First-principles data

| compound | system | method | remark | mean length of the stretching bonds [Å] |
|---|---|---|---|---|
| a-SiO2 terminated by OH at an areal density of 4.1 nm⁻² | band of the O-H stretch of hydrogen-bonded OH bonded to Ru and Si (one mode per cell) at the reacting site before the step O-H* + O-Ru(C5H5)* → (O)2Ru* + CpH (earlier: RuCp2 binds at O-H and loses Cp as CpH), 1.5 nm² cell | PBEsol | one small patch, and a learned potential made the glass | 1.018 |